{"compound": "bare Cu(111) surface", "system": "reaction Ru(dmbd)(CO)3 → Ru(dmbd)(CO)2* + CO* (Ru(dmbd)(CO)3 = tricarbonyl(2,3-dimethylbutadiene)ruthenium) at a full inhibitor layer of 3-hexyne (bound by hexyne → C6H9* + ½ H2; 2.7 per nm²), 1.48 nm² supercell, gas pressure 10 Pa", "method": "transition-state theory on rev-vdW-DF2//r²SCAN+rVV10", "remark": "not checked against measurements; with estimated vibrations", "Arrhenius activation energy Ea with the adsorbed state as initial state, T = 250 °C [eV]": 1.92, "log10 of the rate constant from the adsorbed state in s⁻¹ at 250 °C": -7.5, "common logarithm of the rate coefficient for the reverse process (per second) at 250 °C": 3.6, "log10 of the one-way (forward) rate per site in s⁻¹ at 250 °C, with no reverse reaction": -17.8}
{"compound": "AlN(0001), with NH2 on three in four of the top Al atoms and NH3 on the rest", "system": "reaction Mo(PhEt)2 → Mo(PhEt)* + PhEt (Mo(PhEt)2 = bis(ethylbenzene)molybdenum), 1.00 nm² cell, gas at 10 Pa", "method": "transition-state theory on optB88-vdW//r²SCAN+rVV10", "remark": "r2SCAN+rVV10 missed its lab check on sticking probabilities; a lower path may exist; from a constrained structure, not a true saddle; the polar slab has an unscreened field; with estimated vibrations", "Arrhenius activation energy Ea with the adsorbed state as initial state, T = 250 °C [eV]": 1.49, "log10 of the rate constant from the adsorbed state in s⁻¹ at 250 °C": -3.3}
{"compound": "amorphous Al2O3 with 7.2 OH per nm²", "system": "reaction O-H* + Ru(tmm)(CO)3 → O-Ru(CO)3(tmm·H)* (Ru(tmm)(CO)3 = tricarbonyl(trimethylenemethane)ruthenium) at a full inhibitor layer of (dimethylamino)trimethylsilane (bound by SiMe3(NMe2) + H* → SiC3H9* + C2H7N; 2.7 per nm²), less one molecule per cell,, 1.11 nm² cell, gas at 10 Pa", "method": "transition-state theory on ωB97M-V//r²SCAN+rVV10", "remark": "not checked against measurements; one patch of a glass that a learned potential made; the slab has a lower form; with estimated vibrations", "Arrhenius activation energy Ea with the adsorbed state as initial state, T = 250 °C [eV]": 1.44, "log10 of the rate constant from the adsorbed state in s⁻¹ at 250 °C": -1.5, "common logarithm of the rate coefficient for the reverse process (per second) at 250 °C": 0.7, "log10 of the one-way (forward) rate per site in s⁻¹ at 250 °C, with no reverse reaction": -7.8}
{"compound": "amorphous TiO2 surface bearing 4.1 OH groups per nm²", "system": "reaction O-H* + MoO2Cl2 → O-MoO2Cl* + HCl at a full inhibitor layer of acetic acid (bound by AcOH + OH* → C2H3O2* + H2O; 4.1 per nm²), less one molecule per cell,, 1.46 nm² supercell, gas pressure 10 Pa", "method": "transition-state theory on ωB97M-V//r²SCAN+rVV10", "remark": "not checked against measurements; one patch of a glass that a learned potential made; with estimated vibrations", "Arrhenius activation energy Ea with the adsorbed state as initial state, T = 400 °C [eV]": 0.84, "log10 of the rate constant from the adsorbed state in s⁻¹ at 400 °C": 6.9, "common logarithm of the rate coefficient for the reverse process (per second) at 400 °C": 8.7, "log10 of the reaction probability per surface collision at 400 °C": -3.7}
{"compound": "amorphous SiO2 surface bearing 4.1 OH groups per nm²", "system": "reaction W(CO)6 → W(CO)5* + CO at a full inhibitor layer of (dimethylamino)trimethylsilane (bound by SiMe3(NMe2) + H* → SiC3H9* + C2H7N; 2.8 per nm²), less one molecule per cell,, 1.45 nm² supercell, gas pressure 10 Pa", "method": "transition-state theory on optB88-vdW//r²SCAN+rVV10", "remark": "not checked against measurements; one patch of a glass that a learned potential made; the slab has a lower form; with estimated vibrations", "Arrhenius activation energy Ea with the adsorbed state as initial state, T = 250 °C [eV]": 1.59, "log10 of the rate constant from the adsorbed state in s⁻¹ at 250 °C": -3.2, "common logarithm of the rate coefficient for the reverse process (per second) at 250 °C": 8.3, "Arrhenius desorption energy E_des of the gaseous product, T = 250 °C [eV]": 0.13, "log10 of the rate coefficient for desorption of the gaseous product in s⁻¹ at 250 °C": 12.4, "log10 of the reaction probability per surface collision at 250 °C": -13.1}
{"compound": "amorphous Si3N4 surface with 4.3 NH2 nm⁻² and 4.3 NH nm⁻²", "system": "reaction N-H* + Hf(NMe2)4 → N-Hf(NMe2)3* + HNMe2 (Hf(NMe2)4 = tetrakis(dimethylamido)hafnium), 1.16 nm² supercell, gas pressure 10 Pa", "method": "transition-state theory on HSE06-D3(BJ)//r²SCAN+rVV10", "remark": "r2SCAN+rVV10 missed its lab check on sticking probabilities; crowded by its periodic images; its edge-sharing tetrahedra may be unusually reactive; one patch of a glass that a learned potential made; the adsorbed molecule has a nearly broken bond; the slab has a lower form", "Arrhenius activation energy Ea with the adsorbed state as initial state, T = 250 °C [eV]": 0.31, "log10 of the rate constant from the adsorbed state in s⁻¹ at 250 °C": 10.1}
{"compound": "amorphous HfO2 surface bearing 6.7 OH groups per nm²", "system": "reaction [C6H6N]* + Hf(MeCp)2Me(OMe) → Me* + [C6H6N]Hf(MeCp)2(OMe) (Hf(MeCp)2Me(OMe) = methoxo(methyl)bis(methylcyclopentadienyl)hafnium) at a full inhibitor layer of aniline (bound by aniline + OH* → C6H6N* + H2O; 4.2 per nm²), 1.19 nm² supercell, gas pressure 10 Pa", "method": "transition-state theory on rev-vdW-DF2//r²SCAN+rVV10", "remark": "not checked against measurements; a higher saddle may lie on the way; from a constrained structure, not a true saddle; one patch of a glass that a learned potential made; with estimated vibrations", "Arrhenius activation energy Ea with the adsorbed state as initial state, T = 250 °C [eV]": 2.67, "log10 of the rate constant from the adsorbed state in s⁻¹ at 250 °C": -14.9, "common logarithm of the rate coefficient for the reverse process (per second) at 250 °C": -10.5, "log10 of the reaction probability per surface collision at 250 °C": -28.1}
{"compound": "amorphous MoO3 with an OH density of 4.1 nm⁻², as a model of native Mo oxide", "system": "reaction O-H* + MoOF4 → O-MoOF3* + HF, 1.46 nm² supercell, gas pressure 10 Pa", "method": "transition-state theory on r²SCAN+rVV10", "remark": "this method missed its lab check on sticking probabilities; a lower path may exist; from a constrained structure, not a true saddle; one patch of a glass that a learned potential made; with estimated vibrations", "Arrhenius activation energy Ea with the adsorbed state as initial state, T = 250 °C [eV]": 0.65, "log₁₀ of the Arrhenius prefactor for the surface reaction starting from the adsorbed state, in s⁻¹, at 250 °C": 13.0, "log10 of the rate constant from the adsorbed state in s⁻¹ at 250 °C": 6.7, "log10 of the reaction probability per surface collision at 250 °C": -2.7}
{"compound": "bare Ru(0001) surface", "system": "reaction [C4H9O3P]H* + HfCp(NMe2)3 → [C4H9O3P]Hf(C5H5)(NMe2)2* + HNMe2 (HfCp(NMe2)3 = (cyclopentadienyl)tris(dimethylamido)hafnium) at a full inhibitor layer of butylphosphonic acid (bound by BuPO3H2 → PC4H10O3* + ½ H2; 5.7 per nm²), less one molecule per cell,, 1.57 nm² supercell, gas pressure 10 Pa", "method": "transition-state theory on r²SCAN+rVV10", "remark": "not checked against measurements; an unconfirmed saddle; the reference layer relaxed to a lower form; with estimated vibrations", "Arrhenius activation energy Ea with the adsorbed state as initial state, T = 250 °C [eV]": 2.08, "log₁₀ of the Arrhenius prefactor for the surface reaction starting from the adsorbed state, in s⁻¹, at 250 °C": 8.4, "log10 of the rate constant from the adsorbed state in s⁻¹ at 250 °C": -11.7, "log10 of the reaction probability per surface collision at 250 °C": -25.8}
{"compound": "4H-SiC(0001), with one H on each top Si atom", "system": "reaction Si-H* + RuCp2 → Si-Ru(C5H5)* + CpH (RuCp2 = bis(cyclopentadienyl)ruthenium), 0.98 nm² cell, gas at 10 Pa", "method": "transition-state theory on ωB97M-V//r²SCAN+rVV10", "remark": "r2SCAN+rVV10 missed its lab check on sticking probabilities; a higher saddle may lie on the way; on the hexagonally stacked one of this polytype's two terraces", "Arrhenius activation energy Ea with the adsorbed state as initial state, T = 250 °C [eV]": 3.45, "log10 of the rate constant from the adsorbed state in s⁻¹ at 250 °C": -20.2, "common logarithm of the rate coefficient for the reverse process (per second) at 250 °C": 7.2, "log10 of the reaction probability per surface collision at 250 °C": -32.4}
{"compound": "dimerized Si(100)-(2×1) surface saturated with one H atom per dimer atom", "system": "reaction Si-H* + SiH3Cl → Si-Cl* + SiH4, 1.18 nm² supercell, gas pressure 10 Pa", "method": "transition-state theory on rev-vdW-DF2//r²SCAN+rVV10", "remark": "this method missed its lab check on sticking probabilities", "Arrhenius activation energy Ea with the adsorbed state as initial state, T = 250 °C [eV]": 1.58, "log10 of the rate constant from the adsorbed state in s⁻¹ at 250 °C": -2.4, "common logarithm of the rate coefficient for the reverse process (per second) at 250 °C": -3.5, "log10 of the reaction probability per surface collision at 250 °C": -16.3}
{"compound": "disordered RuO2 on Ru(0001) with an OH density of 3.8 nm⁻² (ruthenium native-oxide model)", "system": "reaction [C4H12NSi]* + Ru(tmm)(CO)3 → [C4H12NSi]Ru(tmm)(CO)2* + CO (Ru(tmm)(CO)3 = tricarbonyl(trimethylenemethane)ruthenium) at a full inhibitor layer of bis(dimethylamino)dimethylsilane (bound by SiMe2(NMe2)2 + H* → SiC4H12N* + C2H7N; 1.9 per nm²), 1.57 nm² supercell, gas pressure 10 Pa", "method": "transition-state theory on optB88-vdW//r²SCAN+rVV10", "remark": "not checked against measurements; an unconfirmed saddle; its electronic state is in doubt; one patch of a glass that a learned potential made; with estimated vibrations", "Arrhenius activation energy Ea with the adsorbed state as initial state, T = 250 °C [eV]": 1.95, "log10 of the rate constant from the adsorbed state in s⁻¹ at 250 °C": -6.3, "common logarithm of the rate coefficient for the reverse process (per second) at 250 °C": 6.7, "log10 of the reaction probability per surface collision at 250 °C": -17.9}